DFT results

pristine Ru(0001), reaction Ru(acac)3 → Ru(acac)2* + acac* (Ru(acac)3 = tris(acetylacetonato)ruthenium) at a full inhibitor layer of butanethiol (bound by BuSH → C4H9S* + ½ H2; 5.7 per nm²), 1.57 nm² periodic slab, gas held at 10 Pa
functional: transition-state theory on rev-vdW-DF2//r2SCAN+rVV10
remark: not checked against measurements; a surface atom is drawn up, over an unknown barrier; from a constrained structure, not a true saddle; the final products' energy is unknown; with estimated vibrations
base-10 logarithm of the per-site net rate in s⁻¹ at 150 °C, assuming no competing reactions: -81.5
base-10 logarithm of the per-site net rate in s⁻¹ at 250 °C, assuming no competing reactions: -67.3
base-10 logarithm of the per-site net rate in s⁻¹ at 350 °C, assuming no competing reactions: -57.7

amorphous HfO2 with 6.7 OH per nm², carrying the product of O-H* + RuCpEt(CO)2 → O-RuEt(CO)2* + CpH, reaction RuEt(CO)2* + H2 → RuH(CO)2* + C2H6, surface cell area 1.19 nm²
functional: HSE06-D3(BJ)//r2SCAN+rVV10
remark: not checked against measurements; one patch of a glass that a learned potential made; the precursor's own reaction is doubtful
ΔE_TS (vs. separated reactants): 0.33 eV
largest local barrier along the path, from an on-path minimum: 0.27 eV
energy of the adsorbed products relative to the separated reactants: -0.82 eV
energy of the separated products relative to the separated reactants: -0.80 eV

bare cubic TaN(100), distorted, reaction HfCl4 → HfCl3* + Cl* at a full inhibitor layer of aniline (bound by aniline → C6H6N* + ½ H2; 3.9 per nm²), less one molecule per cell,, surface cell area 1.54 nm²
functional: r2SCAN+rVV10
remark: not checked against measurements; its electronic state is in doubt; the ideal slab's distortion is peculiar to this cell
ΔE_TS (vs. separated reactants): -2.13 eV
reaction barrier from the adsorbed state: 0.91 eV
energy of the adsorbed products relative to the separated reactants: -3.01 eV

bare TiN(100) slab, bis(ethylcyclopentadienyl)ruthenium adsorbed on a full inhibitor layer of p-toluidine (bound by toluidine → C7H8N* + ½ H2; 5.6 per nm²), surface cell area 1.78 nm²
functional: r2SCAN+rVV10
remark: not checked against measurements
molecular adsorption energy (negative if bound): -0.57 eV

β-Si3N4(0001) with 6.0 Si-H/nm² and 6.0 NH/nm², bis(ethylcyclopentadienyl)ruthenium adsorbed, surface cell area 1.50 nm²
functional: transition-state theory on rev-vdW-DF2//r2SCAN+rVV10
remark: not checked against measurements
Arrhenius activation energy E_a,des for desorption of the intact molecule, T = 250 °C: 0.57 eV
log10 k_des (k_des in s⁻¹) for desorption of the intact molecule at 150 °C: 10.5
log10 k_des (k_des in s⁻¹) for desorption of the intact molecule at 250 °C: 11.8
log10 k_des (k_des in s⁻¹) for desorption of the intact molecule at 350 °C: 12.7

2×1-reconstructed Si(100) with both atoms of each dimer terminated by one Cl apiece, reaction Mo(PhEt)2 → Mo(PhEt)* + PhEt (Mo(PhEt)2 = bis(ethylbenzene)molybdenum), surface cell area 1.18 nm²
functional: r2SCAN+rVV10
remark: this method missed its lab check on barriers; a lower path may exist; a structure isn't fully relaxed; from a constrained structure, not a true saddle; its electronic state is in doubt
ΔE_TS (vs. separated reactants): 1.10 eV

pristine Cu(111), HfCl4 adsorbed on a full inhibitor layer of FC6H4NH2 (bound by FC6H4NH2 → C6H5NF* + ½ H2; 5.4 per nm²), less one molecule per cell,, 1.48 nm² periodic slab, gas held at 10 Pa
functional: transition-state theory on r2SCAN+rVV10
remark: not checked against measurements; with estimated vibrations
log10(equilibrium coverage) of the molecularly adsorbed species at 250 °C, as a fraction of sites and with reactions neglected: -8.7

native oxide of tungsten, modeled as amorphous WO3 with 4.1 OH per nm², MoO2Cl2 adsorbed on a full inhibitor layer of butylphosphonic acid (bound by BuPO3H2 + OH* → PC4H10O3* + H2O; 1.4 per nm²), less one molecule per cell,, 1.46 nm² periodic slab, gas held at 10 Pa
functional: transition-state theory on ωB97M-V//r2SCAN+rVV10
remark: not checked against measurements; one patch of a glass that a learned potential made; with estimated vibrations
log10(equilibrium coverage) of the molecularly adsorbed species at 400 °C, as a fraction of sites and with reactions neglected: -8.5